At the LDA level, the (111) surface of melilite-type Be$_2$O$_7$SiY$_2$ (remark: may be polar) shows a surface energy γ of 1.75 J/m2. According to r²SCAN, the (211) surface of YNiRh2B (P4/mmm) (no spin) has a surface energy γ of 2.35 J/m2. According to r2SCAN+U+rVV10, the (11-20) surface of hexagonal Cl$_9$Mo$_2$Rb$_3$ (P6$_3$/mmc) has a surface energy γ of 0.21 J/m2. According to r2SCAN+U, the (100) surface of inverse trirutile Cr$_2$O$_6$W has a surface energy γ of 1.55 J/m2. According to r²SCAN, the (011) surface of orthorhombic AgCs$_2$S$_4$V (Fddd) has a surface energy γ of 0.14 J/m2. According to r²SCAN, the (211) surface of tetragonal GeZr$_3$ (P4$_2$/n) has a surface energy γ of 1.88 J/m2. According to r2SCAN+rVV10, the (100) surface of orthorhombic O$_9$Te$_2$V$_2$ (Fdd2) (remark: perhaps lowered by a distortion) has a surface energy γ of 0.66 J/m2. At the r²SCAN level, the (0001) surface of hexagonal GaGeK (P6$_3$/mmc) shows a surface energy γ of 0.47 J/m2.